| crystal | case | functional | remark | mean travel of the anions relative to the cations [Å] | effective charge of an anion over its travel [e] |
|---|---|---|---|---|---|
| Si,Sn-codoped polar orthorhombic ZrO2 (Pca2₁) with 3.12% Si and 3.12% Sn on the cation sites | unstressed, a single quasi-random Zr30SiSnO64 supercell, uniform P reversal in which polar and spacer layers trade places | r2SCAN+rVV10 | - | 0.428 | -1.95 |
| Ba,Mo-codoped polar orthorhombic ZrO2 (Pca2₁) with 3.12% Ba and 3.12% Mo on the cation sites | zero pressure, single Zr30BaMoO64 SQS realization, uniform (no nucleation or domain walls) switching through the tetragonal phase | r2SCAN+rVV10 | - | 0.565 | -1.96 |
| polar orthorhombic (Pca21) HfO2 with Al on 3.12% of the cation sites and H on 1.56% of the anion sites | stress-free, one quasi-random Hf31AlO63H cell, uniform polarization reversal through the tetragonal structure | r2SCAN+rVV10 | the tetragonal structure is distorted | 0.549 | -1.94 |
| gadolinium-doped HfO2 in the polar Pca2_1 phase, Gd on 12.5% of cation sites with compensating V_O on 3.12% of O sites | ε = -2% (biaxial), (111) film, Hf28Gd4O62 SQS supercell, uniform P reversal, oxygen moving across the cation planes via a Pbcm structure | r2SCAN+rVV10 | - | 0.769 | -2.01 |
| lutetium-doped ZrO2 in the polar Pca2_1 phase, Lu on 6.25% of cation sites with compensating V_O on 1.56% of O sites | biaxially strained (+2%) (111) film, single Zr30Lu2O63 SQS, coherent polarization reversal by exchange of the polar and nonpolar spacer layers | r2SCAN+rVV10 | - | 0.470 | -1.96 |
| polar orthorhombic (Pca21) HfO2 with Ti on 12.5% of the cation sites | (111) film at -2% biaxial strain, one quasi-random Hf28Ti4O64 cell, uniform polarization reversal through the tetragonal structure | r2SCAN+rVV10 | the tetragonal structure is distorted | 0.600 | -1.97 |
| tin-doped ZrO2 in the polar Pca2_1 phase, Sn on 6.25% of cation sites | film orientation (001), biaxial strain +2%, one Zr30Sn2O64 SQS, switching path: uniform, via tetragonal | r2SCAN+rVV10 | the tetragonal structure is no minimum here, so the path may pass by others | 0.485 | -1.87 |